DFT results

NiAl [Pm-3m], Ag on Ni's site, rich limits set by the pure elements or spontaneous vacancies, ignoring other compounds by RPBE on r2SCAN geometries (remark: not checked against measurements) -> solution energy (Ni-rich, Ag from bulk Ag) 1.68 eV, solution energy (Al-rich, Ag from bulk Ag) 0.64 eV
tantalum mononitride (TaN) [P-6m2], point defect Ag_Ta, rich limits set by the pure elements or spontaneous vacancies, ignoring other compounds by PBEsol on r2SCAN geometries (remark: not checked against measurements) -> solution energy (Ta-rich, Ag from bulk Ag) 5.06 eV, solution energy (N-rich, Ag from bulk Ag) 2.39 eV
methylated silica glass (SiCOH) with equal numbers of methyl groups and Si atoms (simulation cell Si22C22O33H66), one N2 molecule, at one cell's lowest site, centred 1.13 Å from the nearest atom of the undisturbed glass, closest contact N to H 2.70 Å by rev-vdW-DF2 on r2SCAN+rVV10 geometries (remark: not checked against measurements; the glass is a bond-switching model) -> solution energy (from the free gas, negative if bound) -0.14 eV
cobalt disilicide (CoSi2) [Fm-3m], point defect Ru_Co, rich limits set by the pure elements or spontaneous vacancies, ignoring other compounds by PBEsol on r2SCAN geometries (remark: not checked against measurements) -> solution energy (Co-rich, Ru from bulk Ru) 1.01 eV, solution energy (Si-rich, Ru from bulk Ru) -0.72 eV
amorphous sp² network of BN, one Ne atom, at one cell's lowest site, centred 2.86 Å from the nearest atom of the undisturbed glass, closest contact Ne to N 2.90 Å by r2SCAN on r2SCAN+rVV10 geometries (remark: not checked against measurements; the glass is a bond-switching model) -> solution energy (from the free gas, negative if bound) 0.00 eV
Si32P4O74 model of phosphosilicate glass with one phosphorus atom per eight silicon atoms, one H2 molecule, at one cell's lowest site, centred 2.94 Å from the nearest atom of the undisturbed glass, closest contact H to O 2.60 Å by rev-vdW-DF2 on r2SCAN+rVV10 geometries (remark: not checked against measurements; the glass is a bond-switching model) -> solution energy (from the free gas, negative if bound) -0.12 eV
nickel monosilicide (NiSi) [Pnma], point defect Cl_i, most stable site, Cl takes a site of Si and pushes that atom out, Cl next to 6 Ni and 3 Si, one Si atom moved from its own site to a site of Ni, host Ni displaced off the lattice sites, Cl taken from HCl with release of H2 by RPBE on rescaled r2SCAN geometries (remark: not checked against measurements; the small cell strains the interstitial, raising its energy) -> solution energy (without zero-point energy) 5.50 eV, solution energy (with zero-point energy from r2SCAN) 5.48 eV
dititanium nitride (Ti2N) [P4_2/mnm], H bound to the Ti vacancy, H next to 3 Ti and 1 N, including the vacancy's formation, H taken from H2 gas, removed Ti referred to the pure element by RPBE on rescaled r2SCAN geometries (remark: not checked against measurements) -> solution energy (without zero-point energy) 2.83 eV, solution energy (with zero-point energy from r2SCAN) 2.87 eV
OsAl [Pm-3m], N bound to the Os vacancy, N next to 2 Al and 3 Os, including the vacancy's formation, N taken from NH3 with release of H2, removed Os referred to the pure element by PBEsol on rescaled r2SCAN geometries (remark: not checked against measurements) -> solution energy (without zero-point energy) 2.97 eV, solution energy (with zero-point energy from r2SCAN) 2.57 eV
Nb4N3 [I4/mmm], point defect Co_N, the lowest of the inequivalent sites by PBEsol on r2SCAN geometries (remark: not checked against measurements) -> solution energy (against bulk Co and N2) 5.18 eV
Al3Sc [Pm-3m], B trapped at a vacancy of Al, B next to 4 Al and 4 Sc, including the vacancy's formation, B taken from B2H6 with release of H2, removed Al referred to the pure element by RPBE on rescaled r2SCAN geometries (remark: not checked against measurements) -> solution energy (without zero-point energy) 2.36 eV, solution energy (with zero-point energy from r2SCAN) 1.98 eV
amorphous hydrogenated carbon (a-C:H) containing 36 at.% hydrogen (C96H54 model), one HF molecule, at one cell's lowest site, centred 2.1 Å from the nearest atom of the undisturbed glass, closest contact H to C 1.97 Å by r2SCAN+rVV10 (remark: not checked against measurements; the glass is a bond-switching model) -> solution energy (from the free gas, negative if bound) -0.46 eV, zero-point correction to the solution energy 0.06 eV